Calculations on Ti3O3N2 (Cmcm) with DFT-HSE06 yield a calculated direct band gap of 2.85 eV.
Calculations on dysprosium indium selenide (Dy3InSe6) (Pnnm) with DFT-HSE06 (remark: 4f levels left out) yield a calculated direct band gap of 1.38 eV and a calculated band gap with SOC of 1.33 eV.
With r2SCAN+U+rVV10, we obtain for NaCaPbBiMn6O16 (Pm) a calculated direct band gap of 1.26 eV.
Calculations on lead iodide (PbI2) (P6_3/mmc) with HSE06+D3 yield a calculated direct band gap of 2.88 eV, a calculated band gap with SOC of 2.01 eV, a mass per unit volume of 6.41 g/cm³ and an energy relative to the most stable decomposition products of 83 meV atom⁻¹. Measurements on PbI2 (hexagonal, P-3m1) find a band gap of 2.32 eV (298 K), a band gap of 2.3 eV (300 K, direct) and a density of 6160 kg/m³ (298 K).